Calculated properties

| Compound | System | Functional | Si-Si Wiberg bond order (bond to the leaving group) | Partial charge on the central Si from IAO population analysis [e] | Charge of the departing Si atom in the intrinsic atomic orbital basis [e] | Wiberg bond index of the forming Si–O bond |
|---|---|---|---|---|---|---|
| first transition state in the aqueous cleavage of the Si-Si bond of Si(OH)-Si at a corner of a ten-atom cage cut from silicon and capped with H, as on a (111) face (a cluster model of silicon) by water (helped by NH3) | 3 further explicit waters, etchant at 1 mol/L, direct path with no adduct; at this point: Si-O forms, Si-Si breaks and H transfer | ωB97M-V/SMD//B3LYP-D4 | 0.74 | 0.74 | 0.04 | 0.36 |
| first TS in water-mediated Si-Si bond cleavage of the silicon cluster Si(SiH3)(OH)2-SiH3 in aqueous solution | 2 further explicit waters, in pure water, direct path with no adduct; at this point: Si-O forms and Si-Si breaks | ωB97M-V/SMD//B3LYP-D4 | 0.10 | 1.51 | -0.29 | 0.59 |